First-principles data

At the HSE06 hybrid DFT level, a carbon-for-boron substitution adjacent to a boron vacancy in h-boron nitride (at the measured lattice, charge -1, spin 1/2, about Cs symmetry, nucleus: B with 3 N at 1.39 to 1.47 Å, 1.39 Å from the atom with the most spin) (remark: in a test radical the isotropic part was over 25% off the all-electron value) shows an isotropic ¹¹B hyperfine coupling constant of -8.58 MHz and an axial part b of the boron-11 hyperfine tensor (where A∥ = a + 2b) of 3.39 MHz.